Relaxed structures from a DFT study of SiMe2(NMe2)2 adsorbed on bare TiN(111), ending in Ti

They can include metastable forms and reference structures, such as a clean host or a free molecule. Learned potentials proposed many of the starting structures, and made any amorphous part.

A slab (C6H18N38O12SiTi48, net moment 5.7 μB), relaxed in r2SCAN+rVV10 with the first 48 atoms held:
123
Lattice="10.3475 0 0 -5.1737 8.9612 0 0 0 29" pbc="T T F"
O 1.725 0 5
O 6.898 0 5
O -0.862 1.494 5
O 4.311 1.494 5
O 1.725 2.987 5
O 6.898 2.987 5
O -0.862 4.481 5
O 4.311 4.481 5
O -3.449 5.974 5
O 1.725 5.974 5
O -0.862 7.468 5
O 4.311 7.468 5
Ti 3.449 0 5.95
Ti 8.623 0 5.95
Ti 0.862 1.494 5.95
Ti 6.036 1.494 5.95
Ti -1.725 2.987 5.95
Ti 3.449 2.987 5.95
Ti 0.862 4.481 5.95
Ti 6.036 4.481 5.95
Ti -1.725 5.974 5.95
Ti 3.449 5.974 5.95
Ti -4.311 7.468 5.95
Ti 0.862 7.468 5.95
N 0 0 7.17
N 5.174 0 7.17
N 2.587 1.494 7.17
N 7.761 1.494 7.17
N 0 2.987 7.17
N 5.174 2.987 7.17
N -2.587 4.481 7.17
N 2.587 4.481 7.17
N 0 5.974 7.17
N 5.174 5.974 7.17
N -2.587 7.468 7.17
N 2.587 7.468 7.17
Ti 1.725 0 8.389
Ti 6.898 0 8.389
Ti -0.862 1.494 8.389
Ti 4.311 1.494 8.389
Ti 1.725 2.987 8.389
Ti 6.898 2.987 8.389
Ti -0.862 4.481 8.389
Ti 4.311 4.481 8.389
Ti -3.449 5.974 8.389
Ti 1.725 5.974 8.389
Ti -0.862 7.468 8.389
Ti 4.311 7.468 8.389
N 3.449 0.004 9.634
N 8.625 0.001 9.623
N 0.869 1.491 9.632
N 6.035 1.495 9.629
N -1.721 2.986 9.623
N 3.45 2.985 9.625
N 0.865 4.478 9.627
N 6.034 4.487 9.623
N -1.724 5.981 9.626
N 3.451 5.981 9.627
N -4.311 7.471 9.633
N 0.861 7.474 9.627
Ti 5.164 0.001 10.876
Ti 10.339 0.006 10.873
Ti 2.6 1.496 10.88
Ti 7.766 1.486 10.857
Ti 0.004 2.972 10.872
Ti 5.167 2.988 10.866
Ti -2.589 4.485 10.85
Ti 2.591 4.474 10.855
Ti 0.006 5.974 10.853
Ti 5.177 5.985 10.874
Ti -2.589 7.463 10.867
Ti 2.581 7.472 10.868
N 6.899 0.012 12.08
N -0.862 1.496 12.119
N 4.308 1.494 12.1
N 1.73 2.983 12.09
N 6.897 2.995 12.062
N -0.857 4.489 12.053
N 4.314 4.485 12.084
N -3.446 5.986 12.087
N 1.729 5.97 12.068
N -0.866 7.468 12.103
N 4.323 7.476 12.088
N -3.451 8.954 12.074
Ti 6.045 1.536 13.185
Ti -1.732 3.033 13.168
Ti 3.453 2.999 13.201
Ti 0.867 4.496 13.184
Ti 6.053 4.494 13.201
Ti -1.73 5.955 13.189
Ti 3.441 5.993 13.19
Ti 0.861 7.514 13.22
Ti 3.453 8.948 13.192
Ti 3.454 0.013 13.298
Ti 0.877 1.476 13.267
Ti -4.285 7.482 13.273
N -0.331 8.193 14.874
H 5.529 6.686 15.227
H 5.675 1.184 15.297
H 8.447 1.6 15.315
H -1.482 6.397 15.269
H 3.909 8.85 15.258
Si 1.569 0.11 15.415
N 0.225 1.406 15.418
C 5.58 0.167 15.736
C 9.232 0.91 15.685
C -0.669 7.022 15.696
H -0.279 3.39 15.931
H 0.195 6.373 15.889
C 5.935 7.421 15.967
H 1.406 8.76 15.997
H 1.444 3.005 16.063
C 0.44 2.615 16.232
H -3.652 6.861 16.517
H 5.094 7.605 16.643
H 5.034 0.362 16.666
H -1.082 7.321 16.669
H 9.04 0.771 16.761
H 3.038 1.506 16.936
C 2.466 0.582 17.02
H 0.302 2.407 17.302
H -2.041 8.756 17.366
H 1.709 0.713 17.801

A slab (C6H18N38O12SiTi48, net moment 8.4 μB), relaxed in r2SCAN+rVV10 with the first 48 atoms held:
123
Lattice="10.3475 0 0 -5.1737 8.9612 0 0 0 29" pbc="T T F"
O 1.725 0 5
O 6.898 0 5
O -0.862 1.494 5
O 4.311 1.494 5
O 1.725 2.987 5
O 6.898 2.987 5
O -0.862 4.481 5
O 4.311 4.481 5
O -3.449 5.974 5
O 1.725 5.974 5
O -0.862 7.468 5
O 4.311 7.468 5
Ti 3.449 0 5.95
Ti 8.623 0 5.95
Ti 0.862 1.494 5.95
Ti 6.036 1.494 5.95
Ti -1.725 2.987 5.95
Ti 3.449 2.987 5.95
Ti 0.862 4.481 5.95
Ti 6.036 4.481 5.95
Ti -1.725 5.974 5.95
Ti 3.449 5.974 5.95
Ti -4.311 7.468 5.95
Ti 0.862 7.468 5.95
N 0 0 7.17
N 5.174 0 7.17
N 2.587 1.494 7.17
N 7.761 1.494 7.17
N 0 2.987 7.17
N 5.174 2.987 7.17
N -2.587 4.481 7.17
N 2.587 4.481 7.17
N 0 5.974 7.17
N 5.174 5.974 7.17
N -2.587 7.468 7.17
N 2.587 7.468 7.17
Ti 1.725 0 8.389
Ti 6.898 0 8.389
Ti -0.862 1.494 8.389
Ti 4.311 1.494 8.389
Ti 1.725 2.987 8.389
Ti 6.898 2.987 8.389
Ti -0.862 4.481 8.389
Ti 4.311 4.481 8.389
Ti -3.449 5.974 8.389
Ti 1.725 5.974 8.389
Ti -0.862 7.468 8.389
Ti 4.311 7.468 8.389
N 3.445 0.002 9.628
N 8.631 0.003 9.636
N 0.861 1.491 9.634
N 6.043 1.496 9.625
N -1.721 2.985 9.628
N 3.448 2.986 9.624
N 0.862 4.479 9.624
N 6.036 4.488 9.624
N -1.726 5.981 9.625
N 3.454 5.982 9.629
N -4.313 7.476 9.636
N 0.869 7.471 9.624
Ti 0 0.001 10.913
Ti 2.58 1.496 10.87
Ti 7.766 1.483 10.874
Ti 0.005 2.982 10.87
Ti 5.176 2.989 10.853
Ti 2.588 4.483 10.854
Ti 7.761 4.477 10.855
Ti 0.001 5.978 10.853
Ti 5.182 5.984 10.874
Ti -2.599 7.467 10.874
Ti 2.591 7.48 10.875
Ti -0.003 8.959 10.855
N 1.721 0 12.108
N 6.911 0.006 12.092
N -0.86 1.491 12.108
N 4.31 1.501 12.062
N 1.726 2.99 12.082
N 6.901 2.987 12.068
N -0.855 4.483 12.062
N 4.317 4.483 12.065
N -3.451 5.988 12.092
N 1.724 5.98 12.065
N -0.864 7.47 12.068
N 4.317 7.477 12.112
Ti 3.477 0.015 13.18
Ti 6.022 1.505 13.183
Ti -1.725 3.019 13.18
Ti 3.458 3.003 13.194
Ti 0.871 4.496 13.194
Ti 6.046 4.479 13.192
Ti -1.708 5.968 13.183
Ti 3.441 5.961 13.176
Ti 0.856 7.475 13.192
Ti 8.631 0.002 13.328
Ti 0.873 1.512 13.271
Ti -4.314 7.476 13.328
H 1.798 1.293 15.264
H 0.233 2.203 15.262
N 8.588 0.016 15.696
N -4.289 7.441 15.696
H 6.982 1.382 15.845
C 0.854 1.47 15.838
H -2.309 6.718 15.849
H 8.569 2.159 15.851
H 6.223 5.349 15.895
H 4.559 5.925 15.878
H 2.835 6.925 15.889
H 1.514 8.089 15.898
H -2.416 8.481 15.863
C 8.011 1.29 16.206
C 5.561 6.153 16.239
C -2.898 7.566 16.212
C 2.54 7.911 16.244
Si 5.121 8.87 16.26
H 1.184 2.042 16.71
H 7.988 1.303 17.305
H 5.567 6.155 17.337
H -2.879 7.547 17.31
H 2.537 7.924 17.342
C 5.047 8.744 18.137
H 4.536 7.857 18.515
H 9.715 0.656 18.553
H -4.29 8.743 18.554

A slab (C6H18N38O12SiTi48), relaxed in r2SCAN+rVV10 with the first 48 atoms held:
123
Lattice="10.3475 0 0 -5.1737 8.9612 0 0 0 29" pbc="T T F"
O 1.725 0 5
O 6.898 0 5
O -0.862 1.494 5
O 4.311 1.494 5
O 1.725 2.987 5
O 6.898 2.987 5
O -0.862 4.481 5
O 4.311 4.481 5
O -3.449 5.974 5
O 1.725 5.974 5
O -0.862 7.468 5
O 4.311 7.468 5
Ti 3.449 0 5.95
Ti 8.623 0 5.95
Ti 0.862 1.494 5.95
Ti 6.036 1.494 5.95
Ti -1.725 2.987 5.95
Ti 3.449 2.987 5.95
Ti 0.862 4.481 5.95
Ti 6.036 4.481 5.95
Ti -1.725 5.974 5.95
Ti 3.449 5.974 5.95
Ti -4.311 7.468 5.95
Ti 0.862 7.468 5.95
N 0 0 7.17
N 5.174 0 7.17
N 2.587 1.494 7.17
N 7.761 1.494 7.17
N 0 2.987 7.17
N 5.174 2.987 7.17
N -2.587 4.481 7.17
N 2.587 4.481 7.17
N 0 5.974 7.17
N 5.174 5.974 7.17
N -2.587 7.468 7.17
N 2.587 7.468 7.17
Ti 1.725 0 8.389
Ti 6.898 0 8.389
Ti -0.862 1.494 8.389
Ti 4.311 1.494 8.389
Ti 1.725 2.987 8.389
Ti 6.898 2.987 8.389
Ti -0.862 4.481 8.389
Ti 4.311 4.481 8.389
Ti -3.449 5.974 8.389
Ti 1.725 5.974 8.389
Ti -0.862 7.468 8.389
Ti 4.311 7.468 8.389
N 3.45 0.007 9.632
N 8.627 0.004 9.623
N 0.861 1.497 9.632
N 6.041 1.494 9.628
N -1.722 2.986 9.634
N 3.451 2.989 9.628
N 0.859 4.48 9.625
N 6.042 4.479 9.63
N -1.724 5.977 9.629
N 3.458 5.974 9.623
N -4.309 7.468 9.626
N 0.86 7.478 9.625
Ti 2.581 7.467 10.834
Ti 5.173 0.014 10.891
Ti 2.583 1.507 10.879
Ti 7.776 1.474 10.882
Ti -0.003 2.994 10.889
Ti 5.165 2.974 10.862
Ti -2.565 4.487 10.877
Ti 2.585 4.484 10.861
Ti -0.004 5.983 10.858
Ti 5.191 5.964 10.862
Ti -2.599 7.472 10.859
Ti -5.169 8.955 10.867
N 6.905 2.983 12.034
N 4.33 7.499 12.041
N 1.724 0.007 12.094
N 6.888 0.021 12.102
N -0.867 1.505 12.106
N 4.315 1.51 12.088
N 1.724 2.997 12.092
N 4.333 4.449 12.078
N -0.858 4.471 12.088
N -3.429 5.959 12.091
N 1.704 5.978 12.069
N -0.867 7.48 12.075
Ti 3.488 6.011 13.103
Ti 0.834 1.472 13.209
Ti 3.425 2.986 13.194
Ti 0.857 4.483 13.188
Ti -1.679 6.011 13.181
Ti 0.919 7.486 13.206
Ti 3.452 8.906 13.211
Ti -1.718 8.958 13.193
Ti 6.052 1.576 13.281
Ti 8.566 2.99 13.28
Ti 6.049 4.48 13.266
Ti 6.041 7.426 13.257
H -2.567 7.46 14.196
H 5.17 8.952 14.201
N 6.864 3.061 14.801
C 2.553 7.319 14.816
C 5.02 5.916 14.87
H 5.138 1.744 15.079
H -1.478 3.875 15.094
H 5.622 5.099 15.317
H 1.522 7.375 15.254
H 3.148 8.107 15.338
Si 3.197 5.554 15.382
H 5.373 6.855 15.356
C 5.966 2.269 15.648
C 7.99 3.442 15.659
H 6.505 1.514 16.234
H 8.357 2.603 16.261
H 5.386 2.911 16.324
H 7.718 4.275 16.32
H 1.466 3.617 16.474
N 2.984 4.973 16.974
C 1.877 4.114 17.357
H 1.073 4.678 17.849
H 4.473 6.224 17.761
H 2.223 3.341 18.053
C 3.63 5.621 18.101
H 2.938 6.275 18.649
H 4.009 4.87 18.805

A slab (C6H18N38O12SiTi48, net moment 6.3 μB), relaxed in rev-vdW-DF2 with the first 48 atoms held:
123
Lattice="10.362 0 0 -5.181 8.9737 0 0 0 29.0406" pbc="T T F"
O 1.727 0 5.007
O 6.908 0 5.007
O -0.863 1.496 5.007
O 4.317 1.496 5.007
O 1.727 2.991 5.007
O 6.908 2.991 5.007
O -0.863 4.487 5.007
O 4.317 4.487 5.007
O -3.454 5.982 5.007
O 1.727 5.982 5.007
O -0.863 7.479 5.007
O 4.317 7.479 5.007
Ti 3.454 0 5.958
Ti 8.635 0 5.958
Ti 0.863 1.496 5.958
Ti 6.045 1.496 5.958
Ti -1.727 2.991 5.958
Ti 3.454 2.991 5.958
Ti 0.863 4.487 5.958
Ti 6.045 4.487 5.958
Ti -1.727 5.982 5.958
Ti 3.454 5.982 5.958
Ti -4.317 7.479 5.958
Ti 0.863 7.479 5.958
N 0 0 7.18
N 5.181 0 7.18
N 2.591 1.496 7.18
N 7.772 1.496 7.18
N 0 2.991 7.18
N 5.181 2.991 7.18
N -2.591 4.487 7.18
N 2.591 4.487 7.18
N 0 5.982 7.18
N 5.181 5.982 7.18
N -2.591 7.479 7.18
N 2.591 7.479 7.18
Ti 1.727 0 8.401
Ti 6.908 0 8.401
Ti -0.863 1.496 8.401
Ti 4.317 1.496 8.401
Ti 1.727 2.991 8.401
Ti 6.908 2.991 8.401
Ti -0.863 4.487 8.401
Ti 4.317 4.487 8.401
Ti -3.454 5.982 8.401
Ti 1.727 5.982 8.401
Ti -0.863 7.479 8.401
Ti 4.317 7.479 8.401
N 3.451 0.001 9.639
N 8.645 0.003 9.647
N 0.861 1.491 9.644
N 6.052 1.497 9.635
N -1.724 2.989 9.639
N 3.453 2.99 9.635
N 0.863 4.485 9.635
N 6.043 4.495 9.635
N -1.729 5.99 9.635
N 3.458 5.989 9.64
N -4.32 7.488 9.647
N 0.871 7.481 9.635
Ti 0.001 0.001 10.927
Ti 2.583 1.496 10.882
Ti 7.779 1.486 10.888
Ti 0.005 2.985 10.883
Ti 5.183 2.994 10.864
Ti 2.589 4.485 10.865
Ti 7.769 4.486 10.867
Ti 0.001 5.986 10.864
Ti 5.189 5.993 10.888
Ti -2.602 7.479 10.888
Ti 2.596 7.49 10.888
Ti 0.001 8.971 10.867
N 6.92 0.005 12.121
N 4.317 1.499 12.087
N 9.499 1.49 12.139
N 1.728 2.993 12.11
N 6.909 2.993 12.09
N -0.86 4.488 12.087
N 4.321 4.489 12.088
N -3.456 5.995 12.121
N 1.727 5.987 12.088
N -0.863 7.48 12.09
N 4.324 7.489 12.14
N -3.459 8.971 12.139
Ti 3.482 0.011 13.188
Ti 6.03 1.51 13.19
Ti -1.731 3.02 13.189
Ti 3.465 3.004 13.199
Ti 0.869 4.503 13.199
Ti 6.051 4.481 13.197
Ti -1.707 5.977 13.19
Ti 3.445 5.967 13.181
Ti 0.856 7.481 13.197
Ti 0.874 1.514 13.267
Ti -4.319 7.479 13.329
Ti 3.457 8.973 13.329
H 1.809 1.296 15.246
H 0.229 2.214 15.252
N 8.594 0.019 15.695
N -4.28 7.446 15.694
H 6.98 1.393 15.834
C 0.859 1.476 15.831
H 8.579 2.174 15.835
H -2.286 6.729 15.834
H -2.404 8.505 15.844
H 6.254 5.344 15.878
H 4.577 5.923 15.882
H 2.838 6.93 15.892
H 1.503 8.098 15.884
C 8.017 1.3 16.2
C 5.589 6.151 16.238
C -2.883 7.58 16.203
C 2.534 7.924 16.244
Si 5.132 8.884 16.266
H 1.2 2.055 16.705
H 7.993 1.324 17.308
H 5.607 6.144 17.345
H -2.853 7.565 17.311
H 2.519 7.941 17.352
C 5.058 8.753 18.153
H 4.544 7.856 18.527
H 9.724 0.657 18.573
H -4.287 8.753 18.572

A slab (C6H18N38O12SiTi48, net moment 6.3 μB), relaxed in vdW-DF2 with the first 48 atoms held:
123
Lattice="10.6041 0 0 -5.3021 9.1834 0 0 0 29.7192" pbc="T T F"
O 1.768 0 5.124
O 7.069 0 5.124
O -0.883 1.531 5.124
O 4.418 1.531 5.124
O 1.768 3.061 5.124
O 7.069 3.061 5.124
O -0.883 4.592 5.124
O 4.418 4.592 5.124
O -3.535 6.122 5.124
O 1.768 6.122 5.124
O -0.883 7.653 5.124
O 4.418 7.653 5.124
Ti 3.534 0 6.098
Ti 8.837 0 6.098
Ti 0.883 1.531 6.098
Ti 6.186 1.531 6.098
Ti -1.768 3.061 6.098
Ti 3.534 3.061 6.098
Ti 0.883 4.592 6.098
Ti 6.186 4.592 6.098
Ti -1.768 6.122 6.098
Ti 3.534 6.122 6.098
Ti -4.418 7.653 6.098
Ti 0.883 7.653 6.098
N 0 0 7.348
N 5.302 0 7.348
N 2.651 1.531 7.348
N 7.953 1.531 7.348
N 0 3.061 7.348
N 5.302 3.061 7.348
N -2.651 4.592 7.348
N 2.651 4.592 7.348
N 0 6.122 7.348
N 5.302 6.122 7.348
N -2.651 7.653 7.348
N 2.651 7.653 7.348
Ti 1.768 0 8.597
Ti 7.069 0 8.597
Ti -0.883 1.531 8.597
Ti 4.418 1.531 8.597
Ti 1.768 3.061 8.597
Ti 7.069 3.061 8.597
Ti -0.883 4.592 8.597
Ti 4.418 4.592 8.597
Ti -3.535 6.122 8.597
Ti 1.768 6.122 8.597
Ti -0.883 7.653 8.597
Ti 4.418 7.653 8.597
N 8.843 0.002 9.871
N 0.88 1.525 9.864
N 6.192 1.532 9.858
N 3.535 3.062 9.855
N 8.837 3.058 9.86
N 0.884 4.593 9.855
N 6.186 4.599 9.859
N -1.77 6.129 9.858
N 3.539 6.13 9.863
N -4.421 7.66 9.871
N 0.89 7.657 9.859
N -1.771 9.182 9.86
Ti 2.65 1.536 11.121
Ti 7.963 1.515 11.148
Ti 0.005 3.063 11.121
Ti 5.303 3.065 11.117
Ti 2.651 4.592 11.115
Ti 7.954 4.583 11.114
Ti 0.002 6.125 11.117
Ti 5.316 6.133 11.146
Ti -2.67 7.654 11.148
Ti 2.652 7.67 11.146
Ti -0.008 9.181 11.115
Ti 5.294 9.171 11.181
N 7.082 0.004 12.406
N 4.417 1.535 12.372
N 9.719 1.523 12.408
N 1.769 3.064 12.379
N 7.074 3.059 12.375
N -0.88 4.594 12.371
N 4.422 4.594 12.374
N -3.539 6.136 12.407
N 1.767 6.127 12.374
N -0.888 7.656 12.376
N 4.423 7.662 12.428
N -3.541 9.179 12.406
Ti 3.55 0.017 13.5
Ti 0.89 1.542 13.513
Ti 6.173 1.542 13.495
Ti -1.762 3.084 13.5
Ti 3.537 3.071 13.511
Ti 0.89 4.599 13.511
Ti 6.197 4.585 13.502
Ti -1.753 6.117 13.495
Ti 3.526 6.109 13.485
Ti 0.873 7.66 13.502
Ti 8.85 0.002 13.685
Ti -4.423 7.669 13.686
H 0.833 1.961 16.034
H 6.348 5.499 16.231
N 6.168 7.624 16.244
H 7.223 1.387 16.329
H 8.826 2.127 16.343
H -2.423 6.919 16.329
H 1.577 8.27 16.255
H -2.558 8.679 16.328
N 3.517 9.155 16.254
H 4.689 6.062 16.424
H 2.883 7.101 16.433
C 8.237 1.292 16.72
C 5.721 6.256 16.71
C -3.001 7.761 16.712
C 2.549 8.094 16.725
C 0.787 1.428 16.99
Si 5.176 8.964 16.995
H 1.815 1.306 17.338
H 0.284 2.104 17.689
H 8.189 1.345 17.818
H 5.826 6.148 17.797
H -2.933 7.754 17.81
H 2.413 8.13 17.814
C 4.941 8.534 18.836
H 4.422 7.592 19.018
H 9.676 0.143 19.333
H -4.691 8.479 19.333

A slab (C6H18N38O12SiTi48), relaxed in rev-vdW-DF2 with the first 48 atoms held:
123
Lattice="10.362 0 0 -5.181 8.9737 0 0 0 29.0406" pbc="T T F"
O 1.727 0 5.007
O 6.908 0 5.007
O -0.863 1.496 5.007
O 4.317 1.496 5.007
O 1.727 2.991 5.007
O 6.908 2.991 5.007
O -0.863 4.487 5.007
O 4.317 4.487 5.007
O -3.454 5.982 5.007
O 1.727 5.982 5.007
O -0.863 7.479 5.007
O 4.317 7.479 5.007
Ti 3.454 0 5.958
Ti 8.635 0 5.958
Ti 0.863 1.496 5.958
Ti 6.045 1.496 5.958
Ti -1.727 2.991 5.958
Ti 3.454 2.991 5.958
Ti 0.863 4.487 5.958
Ti 6.045 4.487 5.958
Ti -1.727 5.982 5.958
Ti 3.454 5.982 5.958
Ti -4.317 7.479 5.958
Ti 0.863 7.479 5.958
N 0 0 7.18
N 5.181 0 7.18
N 2.591 1.496 7.18
N 7.772 1.496 7.18
N 0 2.991 7.18
N 5.181 2.991 7.18
N -2.591 4.487 7.18
N 2.591 4.487 7.18
N 0 5.982 7.18
N 5.181 5.982 7.18
N -2.591 7.479 7.18
N 2.591 7.479 7.18
Ti 1.727 0 8.401
Ti 6.908 0 8.401
Ti -0.863 1.496 8.401
Ti 4.317 1.496 8.401
Ti 1.727 2.991 8.401
Ti 6.908 2.991 8.401
Ti -0.863 4.487 8.401
Ti 4.317 4.487 8.401
Ti -3.454 5.982 8.401
Ti 1.727 5.982 8.401
Ti -0.863 7.479 8.401
Ti 4.317 7.479 8.401
N 3.454 0.006 9.646
N 8.64 0.004 9.636
N 0.863 1.5 9.646
N 6.05 1.495 9.642
N -1.724 2.99 9.648
N 3.456 2.992 9.642
N 0.86 4.487 9.64
N 6.051 4.484 9.644
N -1.728 5.985 9.642
N 3.462 5.983 9.636
N -4.316 7.479 9.64
N 0.859 7.487 9.639
Ti 2.583 7.481 10.847
Ti 5.178 0.012 10.904
Ti 2.589 1.509 10.891
Ti 7.788 1.476 10.891
Ti -0.002 2.999 10.902
Ti 5.173 2.975 10.875
Ti -2.568 4.492 10.89
Ti 2.59 4.489 10.873
Ti -0.009 5.989 10.871
Ti 5.198 5.973 10.872
Ti -2.604 7.481 10.873
Ti -5.176 8.972 10.881
N 1.725 0.004 12.119
N 6.898 0.023 12.121
N 4.321 1.512 12.118
N 9.49 1.506 12.134
N 1.725 3 12.118
N 6.914 2.988 12.054
N -0.86 4.477 12.118
N 4.337 4.453 12.098
N -3.434 5.966 12.115
N 1.708 5.986 12.086
N -0.866 7.49 12.101
N 4.336 7.507 12.055
Ti 3.496 6.022 13.121
Ti 0.832 1.467 13.223
Ti 3.424 2.996 13.209
Ti 0.867 4.493 13.201
Ti -1.687 6.024 13.196
Ti 0.928 7.495 13.216
Ti 3.459 8.907 13.23
Ti -1.726 8.964 13.205
Ti 6.066 1.573 13.281
Ti 8.573 2.99 13.283
Ti 6.049 4.492 13.273
Ti 6.041 7.431 13.277
H -2.573 7.47 14.23
H 5.175 8.965 14.236
N 6.881 3.052 14.818
C 2.543 7.316 14.836
C 5.013 5.908 14.889
H 5.154 1.72 15.098
H -1.472 3.889 15.101
H 5.618 5.082 15.334
H 1.498 7.374 15.265
Si 3.173 5.526 15.396
H 5.36 6.848 15.393
H 3.142 8.095 15.381
C 5.979 2.262 15.669
C 8.005 3.456 15.675
H 6.522 1.511 16.272
H 8.383 2.623 16.294
H 5.386 2.912 16.343
H 7.725 4.302 16.331
H 1.479 3.556 16.498
N 2.959 4.962 17.009
C 1.861 4.084 17.386
H 4.403 6.283 17.794
H 1.024 4.642 17.85
H 2.209 3.328 18.114
C 3.559 5.666 18.133
H 2.832 6.326 18.645
H 3.94 4.945 18.879

A slab (C6H18N38O12SiTi48), relaxed in vdW-DF2 with the first 48 atoms held:
123
Lattice="10.6041 0 0 -5.3021 9.1834 0 0 0 29.7192" pbc="T T F"
O 1.768 0 5.124
O 7.069 0 5.124
O -0.883 1.531 5.124
O 4.418 1.531 5.124
O 1.768 3.061 5.124
O 7.069 3.061 5.124
O -0.883 4.592 5.124
O 4.418 4.592 5.124
O -3.535 6.122 5.124
O 1.768 6.122 5.124
O -0.883 7.653 5.124
O 4.418 7.653 5.124
Ti 3.534 0 6.098
Ti 8.837 0 6.098
Ti 0.883 1.531 6.098
Ti 6.186 1.531 6.098
Ti -1.768 3.061 6.098
Ti 3.534 3.061 6.098
Ti 0.883 4.592 6.098
Ti 6.186 4.592 6.098
Ti -1.768 6.122 6.098
Ti 3.534 6.122 6.098
Ti -4.418 7.653 6.098
Ti 0.883 7.653 6.098
N 0 0 7.348
N 5.302 0 7.348
N 2.651 1.531 7.348
N 7.953 1.531 7.348
N 0 3.061 7.348
N 5.302 3.061 7.348
N -2.651 4.592 7.348
N 2.651 4.592 7.348
N 0 6.122 7.348
N 5.302 6.122 7.348
N -2.651 7.653 7.348
N 2.651 7.653 7.348
Ti 1.768 0 8.597
Ti 7.069 0 8.597
Ti -0.883 1.531 8.597
Ti 4.418 1.531 8.597
Ti 1.768 3.061 8.597
Ti 7.069 3.061 8.597
Ti -0.883 4.592 8.597
Ti 4.418 4.592 8.597
Ti -3.535 6.122 8.597
Ti 1.768 6.122 8.597
Ti -0.883 7.653 8.597
Ti 4.418 7.653 8.597
N 3.528 0.002 9.864
N 8.838 0.006 9.86
N 0.882 1.534 9.866
N 6.189 1.533 9.862
N -1.766 3.064 9.872
N 3.536 3.061 9.863
N 0.883 4.592 9.862
N 6.195 4.594 9.87
N -1.771 6.122 9.867
N 3.543 6.123 9.86
N 0.877 7.652 9.857
N 6.185 7.652 9.861
Ti 2.652 1.541 11.142
Ti 7.967 1.523 11.138
Ti 0.001 3.069 11.149
Ti 5.303 3.069 11.125
Ti 2.65 4.587 11.122
Ti -0.013 6.113 11.132
Ti 5.317 6.115 11.135
Ti -2.675 7.649 11.124
Ti 2.636 7.659 11.097
Ti -0.008 9.179 11.133
Ti 5.303 9.173 11.13
Ti -2.644 4.587 11.161
N 4.426 7.691 12.343
N 1.765 0.008 12.396
N 7.058 0.011 12.376
N -0.881 1.528 12.39
N 4.418 1.543 12.375
N 7.074 3.046 12.409
N 1.774 3.072 12.4
N -0.884 4.581 12.431
N 4.428 4.559 12.387
N -3.52 6.107 12.419
N 1.75 6.125 12.374
N -0.888 7.671 12.37
Ti 3.579 6.162 13.423
Ti 3.534 0 13.522
Ti 0.847 1.522 13.521
Ti 6.145 1.531 13.499
Ti 3.53 3.042 13.523
Ti 0.906 4.589 13.518
Ti -1.711 6.211 13.505
Ti 0.936 7.676 13.529
Ti 3.522 9.149 13.534
Ti 8.823 3.081 13.571
Ti 6.208 4.62 13.598
Ti 6.175 7.634 13.582
H 10.591 0.006 14.517
H -2.64 7.678 14.519
C 5.062 6.036 15.243
C 2.581 7.533 15.19
N 7.668 3.813 15.266
H -1.634 5.526 15.613
H 1.546 7.613 15.605
H 6.464 2.043 15.665
H 5.589 5.175 15.684
H 3.172 8.311 15.717
Si 3.184 5.738 15.753
H 5.448 6.935 15.764
C 7.032 2.827 16.191
C -2.288 4.821 16.155
H -3.023 5.411 16.72
H 7.785 2.315 16.805
H 6.305 3.312 16.86
H 1.482 3.756 16.922
H -1.613 4.332 16.871
N 2.943 5.213 17.388
C 1.844 4.315 17.786
H 1 4.87 18.222
H 4.353 6.58 18.183
H 2.199 3.597 18.535
C 3.518 5.963 18.519
H 2.774 6.619 18.994
H 3.892 5.269 19.281
